Within r2SCAN, a neutral Pd-site vacancy (12-fold site) in Pd6SnSb2 [#189] (supercell of 27 atoms) is found to have a density of states N(E) averaged over approximately E_F ± 0.4 eV of 0.381 states/eV per atom.
Within MS-PBEl, OsO2BrCl [#42] (remark: doubtful: the average over energy may be far from the value at the Fermi level itself, and can even change the other way) is found to have a density of states N(E) averaged over approximately E_F ± 0.4 eV of 0.650 states/eV per atom.
Within r2SCAN, a neutral Pd vacancy (next to 2 Co, 6 Ni and 4 Pd) in Co2Pd3Ni3 [Cm] (24-atom cell) is found to have a density of states N(E) averaged over approximately E_F ± 0.4 eV of 0.950 states/eV per atom, a spin polarisation in the vicinity of the Fermi level of -69.96 %, a total spin magnetic moment of the cell of 21.41 μ_B and a largest atomic spin magnetic moment of 2.165 μ_B.
Within HSE06, a neutral Hf-site vacancy (site 1 of 3) in Hf6C5 [#166] (supercell of 33 atoms) is found to have a density of states N(E) averaged over approximately E_F ± 0.4 eV of 0.259 states/eV per atom.
Within PBEsol, Sr2PdCuAs2 [#187] (remark: doubtful) is found to have a density of states N(E) averaged over approximately E_F ± 0.4 eV of 0.270 states/eV per atom.
A neutral Ba-site vacancy (next to 8 Ba) in Ba5Sr4 [#139] (supercell of 27 atoms) was studied in HSE06, where its density of states N(E) averaged over approximately E_F ± 0.4 eV equals 1.333 states/eV per atom.
A substitutional Hf impurity at the Y site in LaYRu2Zn [#8] (1 in every 6 substituted) was studied in OFR2, where its density of states N(E) averaged over approximately E_F ± 0.4 eV equals 0.773 states/eV per atom.
Within optB86b-vdW, UPd5Al2 [#139] is found to have a density of states N(E) averaged over approximately E_F ± 0.4 eV of 0.905 states/eV per atom, a spin polarisation in the vicinity of the Fermi level of 72.67 % and a largest atomic spin magnetic moment of 2.046 μ_B.
A substitutional Al impurity at the Ni site in MgY2Ni [#123] (doped with 12.5% aluminum) was studied in TM, where its density of states N(E) averaged over approximately E_F ± 0.4 eV equals 0.778 states/eV per atom.
A neutral Ga antisite on the Mg site (13-fold site) in Mg6CuGa2 [#189] (supercell of 27 atoms) was studied in HISS, where its density of states N(E) averaged over approximately E_F ± 0.4 eV equals 0.314 states/eV per atom.
Within PBEsol, a neutral Sn antisite on the Mg site (8-fold site) in Mg6CoSn2 [#189] (supercell of 27 atoms) is found to have a density of states N(E) averaged over approximately E_F ± 0.4 eV of 0.449 states/eV per atom, a spin polarisation in the vicinity of the Fermi level of -2.28 %, a total spin magnetic moment of the cell of 0.430 μ_B and a largest atomic spin magnetic moment of 0.240 μ_B.
Within r2SCAN, a neutral P antisite on the Cu site in Zr4CuP [#124] (supercell of 24 atoms) is found to have a density of states N(E) averaged over approximately E_F ± 0.4 eV of 0.775 states/eV per atom.
A substitutional Ga impurity at the Cu site in CaCu2O3 [#59] (1 in every 16 substituted) was studied in HSE06, where its density of states N(E) averaged over approximately E_F ± 0.4 eV equals 0.193 states/eV per atom.
A substitutional Mo impurity at the Fe site (site 1 of 3) in Fe5Ge3 [#15] (1 in every 20 substituted) was studied in PBEsol, where its density of states N(E) averaged over approximately E_F ± 0.4 eV equals 0.935 states/eV per atom, its spin polarisation in the vicinity of the Fermi level equals -34.26 %, its total spin magnetic moment of the cell equals 31.6 μ_B and its largest atomic spin magnetic moment equals 2.203 μ_B.
A substitutional Pb impurity at the Si site (site 2 of 3) in a sheet of Ge2Si3C5 (1 in every 12 substituted) was studied in MVS, where its density of states N(E) averaged over approximately E_F ± 0.4 eV equals 0.102 states/eV per atom.
Within rev-vdW-DF2, Ta substituting for Mo in ScHfMo4 [F-43m] (1 in 16) is found to have a density of states N(E) averaged over approximately E_F ± 0.4 eV of 0.885 states/eV per atom.
Pt2S3 [#166] was studied in rev-vdW-DF2, where its density of states N(E) averaged over approximately E_F ± 0.4 eV equals 0.247 states/eV per atom.
A substitutional Cl impurity at the O site in Ca4PtBiO [#107] (1 in every 5 substituted) was studied in r2SCAN+D3(BJ), where its density of states N(E) averaged over approximately E_F ± 0.4 eV equals 0.316 states/eV per atom.
Within HSE06, La2Cr4SiGe3C2 [#107] is found to have a density of states N(E) averaged over approximately E_F ± 0.4 eV of 0.345 states/eV per atom, a spin polarisation in the vicinity of the Fermi level of 11.35 % and a largest atomic spin magnetic moment of 2.007 μ_B.
Ba3FeC4 [#2] was studied in r2SCAN, where its density of states N(E) averaged over approximately E_F ± 0.4 eV equals 0.369 states/eV per atom, its spin polarisation in the vicinity of the Fermi level equals -18.05 % and its largest atomic spin magnetic moment equals 1.737 μ_B.
Within optB88-vdW, a substitutional Zr impurity at the Hf site (site 1 of 3) in Hf5C4N [#12] (1 in every 15 substituted) is found to have a density of states N(E) averaged over approximately E_F ± 0.4 eV of 0.159 states/eV per atom.
La8AsSe4S3 [#166] was studied in r2SCAN+D3(BJ), where its density of states N(E) averaged over approximately E_F ± 0.4 eV equals 0.493 states/eV per atom.
Within PBEsol, CsKPt2O4 [#6] (remark: doubtful: it relaxed to a cell whose proportions differ from the given one's by over 8%) is found to have a density of states N(E) averaged over approximately E_F ± 0.4 eV of 0.545 states/eV per atom.
Si substituting for As in Sr5BiAs2 [Fmmm] (1 in 8) was studied in vdW-DF3-opt2, where its density of states N(E) averaged over approximately E_F ± 0.4 eV equals 0.315 states/eV per atom.